[r2SCAN+U+rVV10] Bi17W3O34 [P1, triclinic] (remark: the magnetic order is undecided): net moment = 0.02 μB/atom
[r²SCAN] Sr2Ge [Fm-3m]: net moment = 0.00 μB/atom
[r2SCAN+rVV10] RbNaPbO3 [Cmcm, orthorhombic]: net moment = 0.00 μB/atom
[r²SCAN] TiMn6Al5 [Immm, orthorhombic]: net moment = 1.52 μB/atom
[r²SCAN] Cr3GeN [P-421m, tetragonal]: net moment = 0.00 μB/atom
[r²SCAN] Ti3S4 [C2/m] (remark: the magnetic order is undecided): net moment = 0.17 μB/atom
[r²SCAN] Ti2NbC [C2/m, monoclinic]: net moment = 0.00 μB/atom
[r²SCAN] Co2GeP [Pmn21, orthorhombic]: net moment = 0.00 μB/atom
[r2SCAN+rVV10] ordered Ba0.5Ca0.5Te2 [P4/nbm, tetragonal]: net moment = 0.00 μB/atom
[r2SCANh] PbTiO4 [I41md, tetragonal]: net moment = 0.00 μB/atom
[r²SCAN] Hf2Mn3Ge [P63/mmc, hexagonal]: net moment = 0.00 μB/atom
[r²SCAN] HgSbP [I212121, orthorhombic]: net moment = 0.00 μB/atom
[r2SCAN+U] Sc3VO6 [R-3, rhombohedral] (remark: the magnetic order is undecided): net moment = 0.20 μB/atom
[r2SCAN+rVV10] As2TeSe2 [C2/m, monoclinic]: net moment = 0.00 μB/atom
[r²SCAN] TaMoO4 [Cmmm, orthorhombic]: net moment = 0.00 μB/atom
[r²SCAN] Mg2Nb2O7 [P21/c]: net moment = 0.00 μB/atom
[r²SCAN] Y2Rh12Ge7 [P-6, hexagonal]: net moment = 0.00 μB/atom
[GGA-PBEsol] Sr2Co4GaSi3 [P4mm, tetragonal]: net moment = 0.00 μB/atom
[r²SCAN] Fe4Ir [I4/m, tetragonal]: net moment = 2.40 μB/atom
[r²SCAN] In2Se2S [I41md]: net moment = 0.00 μB/atom
[r²SCAN] Zr2CS MAX phase [P63/mmc]: net moment = 0.00 μB/atom
[r²SCAN] SrGa2 [P6/mmm, hexagonal]: net moment = 0.00 μB/atom
[r2SCAN+U] SrCr10O15 [Cmce]: net moment = 0.00 μB/atom
[r2SCAN+rVV10] Bi4GeTe7 [P-3m1, trigonal]: net moment = 0.00 μB/atom